r²SCAN predicts that the recoil ejection of Cl from the surface of initially bare Al(111), then modified (added Cl: 1.2 per nm²) (kick along the outward normal to the Cl atom, which has 1 Cl-Al bond to the surface and is outermost, 0.83 nm² cell at 0 K) has a chlorine–aluminum bond length to the surface before the kick of 2.18 angstrom, a Bader charge on the kicked Cl atom before the kick of -0.83 e and a mean partial charge from Bader analysis on the aluminum attached to it before momentum transfer of 0.83 e.